First-principles data

HSE predicts that BaZrAu2Ga2 [Amm2] has a mean density of states in a window of roughly ±0.4 eV centred on EF of 0.330 states/eV per atom.
r²SCAN+SOC predicts that SrCa3Ag6Ga2 [#160] has a mean density of states in a window of roughly ±0.4 eV centred on EF of 0.461 states/eV per atom.
GGA-PBEsol gives W2NbCN2 [#44] (on the lattice of Ta2NbCN2) a mean density of states in a window of roughly ±0.4 eV centred on EF of 0.378 states/eV per atom.
LDA gives CuIn2Sn2 [#42] a mean density of states in a window of roughly ±0.4 eV centred on EF of 0.458 states/eV per atom.
HSE predicts that Sc2IrNi [#65] has a mean density of states in a window of roughly ±0.4 eV centred on EF of 0.395 states/eV per atom.
rev-vdW-DF2 gives Hf6Al3C2N [#12] a mean density of states in a window of roughly ±0.4 eV centred on EF of 0.317 states/eV per atom.
r²SCAN+rVV10 gives AuGeSb [#198] (on the lattice of AuSnSb) a mean density of states in a window of roughly ±0.4 eV centred on EF of 0.441 states/eV per atom.
r²SCAN gives BaAgPSe3 [#11] a mean density of states in a window of roughly ±0.4 eV centred on EF of 0.120 states/eV per atom.
LAK gives HfV2AlIn3 [#42] a mean density of states in a window of roughly ±0.4 eV centred on EF of 0.536 states/eV per atom.
r²SCAN predicts that Sr2Zn4AlInSi2 [#5] has a mean density of states in a window of roughly ±0.4 eV centred on EF of 0.220 states/eV per atom, a modulus of rigidity (Hill average) of 48.91 GPa, a Hill-averaged Young's modulus of 116.8 GPa, a Γ-point frequency of the computational cell's topmost phonon branch of 329.1 cm⁻¹, an energy of mixing ΔE_mix (reference states: SrZn2AlSi and SrZn2InSi, both in space group Imm2) of 0.702 meV/atom and a νH of 0.194.
WC gives In4TeN3 [#221] a mean density of states in a window of roughly ±0.4 eV centred on EF of 0.144 states/eV per atom.
rev-vdW-DF2 gives ordered Sn0.4Ge0.3Si0.3 [#160] a mean density of states in a window of roughly ±0.4 eV centred on EF of 0.142 states/eV per atom.
r²SCAN gives Nb3CoIr2Al6 [#65] a mean density of states in a window of roughly ±0.4 eV centred on EF of 0.337 states/eV per atom and a Γ-point frequency of the computational cell's topmost phonon branch of 401.2 cm⁻¹.
r²SCAN+SOC predicts that WAl5 [#167] has a mean density of states in a window of roughly ±0.4 eV centred on EF of 0.257 states/eV per atom.
BEEF-vdW gives Mo2Ru2CoIrSi6 [#42] a mean density of states in a window of roughly ±0.4 eV centred on EF of 0.463 states/eV per atom.
HSE12s+SOC gives Cu10InSn [#12] a mean density of states in a window of roughly ±0.4 eV centred on EF of 0.210 states/eV per atom.
PBEsol+D3(BJ) gives CuPSe [#62] a mean density of states in a window of roughly ±0.4 eV centred on EF of 0.208 states/eV per atom.
WC gives NbNiB4 [#65] (on the lattice of ZrNiB4) a mean density of states in a window of roughly ±0.4 eV centred on EF of 0.409 states/eV per atom.
r²SCAN gives LaZn3Si [#42] a mean density of states in a window of roughly ±0.4 eV centred on EF of 0.273 states/eV per atom.
GGA-PBEsol gives LaIrIn2 [#63] a mean density of states in a window of roughly ±0.4 eV centred on EF of 0.518 states/eV per atom.
r²SCAN+rVV10 predicts that Co3RhAs4 [#6] has a mean density of states in a window of roughly ±0.4 eV centred on EF of 0.518 states/eV per atom and an energy of mixing ΔE_mix (reference states: RhAs and CoAs, both in space group Pnma) of 17.89 meV/atom.
LDA predicts that YLuCo4Ge4 [#65] has a mean density of states in a window of roughly ±0.4 eV centred on EF of 0.676 states/eV per atom.
HSEsol predicts that Pd9AlIn2 [#71] (+2.4% biaxial strain in the (001) plane) has a mean density of states in a window of roughly ±0.4 eV centred on EF of 0.291 states/eV per atom, a strain energy of 8.810 meV/atom and a direction-averaged in-plane stress σip (positive for tension) of 3.437 GPa.
GGA-PBEsol predicts that La2Au4Zn2GaSn [C222] has a mean density of states in a window of roughly ±0.4 eV centred on EF of 0.556 states/eV per atom, a Γ-point frequency of the computational cell's topmost phonon branch of 191.9 cm⁻¹ and an energy of mixing ΔE_mix (reference states: LaAu2ZnGa and LaAu2ZnSn, both in space group I-4m2) of -0.061 meV/atom.